crystal; system; method; remark; result
β-Si3N4(0001) with 6.0 NH2 and 6.0 NH per nm²; "etch step (*N)2SiF2 + HCl(g) + H2O(g) → (*N)SiClF2 + *NH + H2O(g) (HCl breaking the Si-N back bond, with H2O as the proton's relay; once the site has reacted with 1 HF; the site also has a dative bond to *NH2), 1.50 nm² cell"; r2SCAN+rVV10; -; zero-point correction to the reaction energy (from the separated reactants to the separated products) 0.13 eV
a-Nb2O5; reaction Nb-O + H2S → Nb-SH + H-O of one molecule with one Nb-O bond, at one 1.86 Å bond picked as typical, with the attacked Nb bonded to 6 O, and the leaving O to 2 Nb at an angle of 145° to the bond; r2SCAN+rVV10; "a learned potential made the glass; other bonds change too; the molecule splits at another bond first"; zero-point correction to the reaction energy (from the free gas and the empty glass) 0.17 eV
bare (0001) face of low quartz (SiO2) terminated by siloxane groups; reaction SiH(NMe2)3 → SiH(NMe2)2* + NMe2* (dissociative adsorption), 1.44 nm² cell; r2SCAN+rVV10; "another bond may react more easily; may be largely strain"; zero-point correction to the reaction energy (from the separated reactants to the product) 0.04 eV
Si(111) with one Br bonded to every outermost Si atom; etch step (*Si)3SiBr + Cl(g) → Si-Cl-Si, with the radical bridging the two atoms whose bond has parted (Cl• breaking the Si-Si back bond), 1.15 nm² cell; r2SCAN+rVV10; "its electronic state is in doubt; without the halogen atom's spin-orbit coupling"; zero-point correction to the reaction energy (from the separated reactants to the product) 0.04 eV